Within PET-OMat-S (machine-learned potential), Ta₃Ni₅ (No. 65) is found to have a volume of 13 Å^3/atom.